First-principles data

compound  symmetry  case  theory  result
wurtzite cadmium telluride  P63mc  tin at the tellurium position  the study of a defect (r2SCAN+rVV10, against HSE06's band edges)  defect formation energy for a midgap Fermi level, minimized over the allowed atomic chemical potentials 1.92 eV
Ge2N3H  Cmc21  H vacancy  the study of a defect (r2SCAN, against HSE06's band edges)  defect formation energy for a midgap Fermi level, minimized over the allowed atomic chemical potentials 1.83 eV
moissanite-6H (silicon carbide)  -  boron at the carbon position  the study of a defect (r2SCAN, against HSE06's band edges)  defect formation energy for a midgap Fermi level, minimized over the allowed atomic chemical potentials 1.53 eV
MgSnAsP  I212121  interstitial Fe  the study of a defect (r2SCAN+rVV10, against HSE06's band edges)  defect formation energy for a midgap Fermi level, minimized over the allowed atomic chemical potentials 2.78 eV; interstitial formation energy at mid-gap (elemental reference) 1.67 eV
AgMg2GaTe4  I-42m  interstitial S  the study of a defect (r2SCAN+rVV10, against HSE06's band edges)  defect formation energy for a midgap Fermi level, minimized over the allowed atomic chemical potentials 2.13 eV; interstitial formation energy at mid-gap (elemental reference) 0.70 eV
β-lead(II) oxide  -  rubidium at the lead position  the study of a defect (r2SCAN+rVV10, against HSE06's band edges, with one trapped carrier's self-interaction removed)  defect formation energy for a midgap Fermi level, minimized over the allowed atomic chemical potentials 0.41 eV
Sn3GeO5  P21  copper at an interstitial site  the study of a defect (r2SCAN, against HSE06's band edges)  defect formation energy for a midgap Fermi level, minimized over the allowed atomic chemical potentials 1.26 eV; interstitial formation energy at mid-gap (elemental reference) 1.26 eV
Al4GeO8  C2/m  sodium at an interstitial site  the study of a defect (r2SCAN, against HSE06's band edges, with one trapped carrier's self-interaction removed)  defect formation energy for a midgap Fermi level, minimized over the allowed atomic chemical potentials 0.24 eV; interstitial formation energy at mid-gap (elemental reference) -1.61 eV
vanadium(V) oxide  Pnma  ruthenium at the vanadium position  the study of a defect (r2SCAN+rVV10, against HSE06's band edges)  defect formation energy for a midgap Fermi level, minimized over the allowed atomic chemical potentials 0.98 eV
Cd2TeSe  P-4m2  arsenic at the selenium position  the study of a defect (r2SCAN+rVV10, against HSE06's band edges, with one trapped carrier's self-interaction removed)  defect formation energy for a midgap Fermi level, minimized over the allowed atomic chemical potentials 0.68 eV
clinoenstatite (MgSiO3)  P21/c  interstitial S  the study of a defect (r2SCAN, against HSE06's band edges)  defect formation energy for a midgap Fermi level, minimized over the allowed atomic chemical potentials 4.99 eV; interstitial formation energy at mid-gap (elemental reference) 4.99 eV
palladium(II) selenide  P42/mbc  hydrogen at an interstitial site  the study of a defect (r2SCAN, against HSE06's band edges)  defect formation energy for a midgap Fermi level, minimized over the allowed atomic chemical potentials 0.46 eV
MgSiAsP  I212121  gold at an interstitial site  the study of a defect (r2SCAN, against HSE06's band edges)  defect formation energy for a midgap Fermi level, minimized over the allowed atomic chemical potentials 1.35 eV; interstitial formation energy at mid-gap (elemental reference) 1.16 eV
Cs3Bi2I6Br3  P-3m1  Te on I's site  the study of a defect (r2SCAN+rVV10, against HSE06's band edges)  defect formation energy for a midgap Fermi level, minimized over the allowed atomic chemical potentials 1.42 eV
Sc2GeSe4  Fd-3m  vanadium at the scandium position  the study of a defect (r2SCAN+rVV10, against HSE06's band edges)  defect formation energy for a midgap Fermi level, minimized over the allowed atomic chemical potentials -0.11 eV
GaGe2Sb  I-42d  palladium at an interstitial site  the study of a defect (r2SCAN+rVV10, against HSE06's band edges)  defect formation energy for a midgap Fermi level, minimized over the allowed atomic chemical potentials 1.55 eV; interstitial formation energy at mid-gap (elemental reference) 0.58 eV
AgPS  Pnma  carbon at an interstitial site  the study of a defect (r2SCAN, against HSE06's band edges)  defect formation energy for a midgap Fermi level, minimized over the allowed atomic chemical potentials 3.29 eV; interstitial formation energy at mid-gap (elemental reference) 3.29 eV
scheelite-type scandium vanadate  I41/a  native vanadium interstitial  the study of a defect (r2SCAN, against HSE06's band edges)  defect formation energy for a midgap Fermi level, minimized over the allowed atomic chemical potentials 0.71 eV; interstitial formation energy at mid-gap (elemental reference) -2.73 eV
Bi12SiO20  I23  Pd on Si's site  the study of a defect (r2SCAN, against HSE06's band edges)  defect formation energy for a midgap Fermi level, minimized over the allowed atomic chemical potentials 1.80 eV
Y4C7  P21/c  hydrogen at an interstitial site  the study of a defect (r2SCAN, against HSE06's band edges)  defect formation energy for a midgap Fermi level, minimized over the allowed atomic chemical potentials -0.09 eV
KSi2P3  C2/c  beryllium at the silicon position  the study of a defect (r2SCAN, against HSE06's band edges)  defect formation energy for a midgap Fermi level, minimized over the allowed atomic chemical potentials 1.15 eV
In3AlO6  R-3  lithium at an interstitial site  the study of a defect (r2SCAN, against HSE06's band edges)  defect formation energy for a midgap Fermi level, minimized over the allowed atomic chemical potentials 0.40 eV; interstitial formation energy at mid-gap (elemental reference) -2.00 eV
AgGaTeS  Cc  potassium at the gallium position  the study of a defect (r2SCAN+rVV10, against HSE06's band edges)  defect formation energy for a midgap Fermi level, minimized over the allowed atomic chemical potentials 3.02 eV
Cd2GeSiP4  I-4  vanadium at an interstitial site  the study of a defect (r2SCAN, against HSE06's band edges)  defect formation energy for a midgap Fermi level, minimized over the allowed atomic chemical potentials 3.49 eV; interstitial formation energy at mid-gap (elemental reference) 1.98 eV